Within r2SCAN, BaIn2 (Imma) is found to have a volume per atom of 32.6 Å³ per atom.